When a Nb atom (bonded to H and 5 Cl) of intact adsorbed NbCl5 on Si(100)-(2×1), with one H on each dimer atom (coverage 0.85 per nm²) is calculated with r²SCAN on r²SCAN+rVV10 geometries (remark: less sure, as electrons probably drifted into a level that the hole pulls down), the Bader charge of Nb (with the core hole, counting its charge) is 2.06 e and the adsorbate's gain of Bader electrons with the core hole (which overstates the charge transfer) is 0.37. When the reaction Si-N + H2O → Si-OH + H-N of one molecule with one Si-N bond in Si2N2O in the amorphous state (reaction at one 1.87 Å bond selected for a low product state, where the attacked Si has 1 O and 3 N ligands and the departing N binds 3 Si at 89° and 153° to that bond) is calculated with r²SCAN+rVV10 (remark: a learned potential made the glass), the zero-point correction to the energy of the molecule beside the bond before it reacts (relative to the free gas and the empty glass) is 0.10 eV and the zero-point correction to the reaction energy (from the free gas and the empty glass) is 0.15 eV. When a free pair of neutral sodium and rhodium atoms (lowest of the calculated electronic states) is calculated with scalar-relativistic r²SCAN, the highest occupied orbital energy (0.5 Å apart) is -5.67 eV, the highest occupied orbital energy (0.6 Å apart) is -5.34 eV, the highest occupied orbital energy (0.7 Å apart) is -5.60 eV, the highest occupied orbital energy (0.8 Å apart) is -4.75 eV, the highest occupied orbital energy (0.9 Å apart) is -4.22 eV and the highest occupied orbital energy (1 Å apart) is -4.25 eV. We ran PBEsol + non-self-consistent spin-orbit coupling on rescaled r²SCAN geometries on a free-standing (111) nanofilm (thickness 1.33 nm) of iridium (Fm-3m, cubic) (6-monolayer film, J ∥ [10-1], 300 K) (remark: not checked against measurements) and found that its ballistic conductance per width (Fermi level shifted by -0.2 eV) is 29.3 G₀/nm, its ballistic conductance per width (Fermi level shifted by -0.1 eV) is 29.5 G₀/nm, its ballistic conductance per width (Fermi level shifted by +0.1 eV) is 28.6 G₀/nm and its ballistic conductance per width (Fermi level shifted by +0.2 eV) is 28.1 G₀/nm. When the bcc W(110) / about 10 Å of melt-quenched TaN / bcc W(110) junction (the lowest in energy of 3 small samples, listed from the bottom up, close-packed rows parallel) is calculated with PBEsol + Landauer transport (remark: the same calculation in r2SCAN missed its lab check on sharp joins of pure metals; a learned potential made the glass), the specific resistance is 4.93 fΩ m², the mean electron reflection probability is 81.4 % and the Landauer conductance per area is 0.1651 ×10¹⁵ S/m². When gaseous Mn(OH) (name: hydroxomanganese) is calculated with r²SCAN-D4//ωB97X-D3(BJ) (remark: the quintet is spin-contaminated, so the true gap may differ much), the electronic energy of the quintet relative to the septet is 0.71 eV. When the ligand transfer F* + AlCl(CH3)2 → Cl* + AlF(CH3)2, which hands Cl to a top Si atom (originally bonded to 3 O and 1 F) on SiO2(101) (α-cristobalite) with 4.9 F nm⁻² (1.63 nm² supercell) is calculated with HSE06-D3(BJ)//r²SCAN+rVV10 (remark: not checked against measurements), the adsorption energy before reaction (negative if bound) is -0.60 eV and the reaction energy (from the separated reactants to the separated products) is 0.27 eV. We ran HSE06 on V_O + N near the interface of a-HfO2 on a-In3GaZn2O8 (0.5 Å into the a-In3GaZn2O8 from interface 1) (remark: one site in one model) and found that its net spin moment (charge state +4) is 1 μB, its length of the N atom's shortest bond, to O (charge state +4) is 1.319 Å, its intrinsic atomic orbital (IAO) charge of the N atom (charge state +4) is 0.14 e and its largest Hirshfeld spin of one atom, on N (charge state +4) is 0.55 μB.